Computed values

GaMgN (P4/nmm, No. 129) by PBE+D3(BJ) (remark: doubtful) -> density of states within about 0.4 eV of the Fermi level 0.104 states/eV per atom
cubic Bi2Pt by optB88-vdW -> density of states within about 0.4 eV of the Fermi level 0.385 states/eV per atom
HfC (I4/mmm, No. 139), Sc atom occupying a Hf lattice site, under +0.5% of biaxial strain in the (001) plane, 25% Sc by WC -> density of states within about 0.4 eV of the Fermi level 0.265 states/eV per atom
HfRuB (P-62m) by DFT (PBEsol) (remark: doubtful: the average over energy may be far from the value at the Fermi level itself, and can even change the other way) -> density of states within about 0.4 eV of the Fermi level 0.246 states/eV per atom
PtBaSi3 (I4mm, No. 107), neutral native Pt interstitial, 25-atom cell by DFT (PBEsol) -> density of states within about 0.4 eV of the Fermi level 0.310 states/eV per atom
Si-II, neutral native Si interstitial, 32-atom cell by GFN1-xTB (tight binding) -> density of states within about 0.4 eV of the Fermi level 0.503 states/eV per atom
L12 Ag3Au (Pm-3m, No. 221), Pt atom occupying an Au lattice site, 1 in 8 by DFT (PBEsol) -> density of states within about 0.4 eV of the Fermi level 0.256 states/eV per atom
NbTa4N5 (P-6m2, No. 187) by DFT (PBEsol) -> density of states within about 0.4 eV of the Fermi level 0.071 states/eV per atom
SnTiS2Se2 (P2/m, No. 10), Al atom occupying a Sn lattice site, 1 in 4 by PBE+D3(BJ) -> density of states within about 0.4 eV of the Fermi level 0.292 states/eV per atom
TiGeSi (Imm2), Al substituting for Ge, 11.1% Al by r2SCAN+rVV10 -> density of states within about 0.4 eV of the Fermi level 0.486 states/eV per atom
WTaAs4 (Cm, No. 8), neutral As vacancy (next to 3 As, 2 Ta and 3 W), 36-atom cell by DFT (PBE) -> density of states within about 0.4 eV of the Fermi level 0.367 states/eV per atom
MoSnW2S8 (Pmm2, No. 25) by r2SCAN+D3(BJ)-ATM -> density of states within about 0.4 eV of the Fermi level 0.189 states/eV per atom, energy of mixing from WMoS4 and WSnS4 in the P-6m2 structure 102.8 meV/atom
WTaTi2N4 (P3m1, No. 156), B atom occupying a N lattice site (next to 3 Ti and 3 W), 1 in 16 by DFT (PBEsol) -> density of states within about 0.4 eV of the Fermi level 0.436 states/eV per atom
Sr2CuO3 (Immm), neutral O vacancy (next to 1 Cu), 30-atom cell by DFT (PBE) (remark: doubtful: the average over energy may be far from the value at the Fermi level itself, and can even change the other way) -> density of states within about 0.4 eV of the Fermi level 0.159 states/eV per atom
Ti2CO (R-3m) by DFT (PBEsol) -> density of states within about 0.4 eV of the Fermi level 0.399 states/eV per atom
Y2NP (R-3m, No. 166), La atom occupying an Y lattice site, 1 in 14 by DFT (PBE) -> density of states within about 0.4 eV of the Fermi level 0.150 states/eV per atom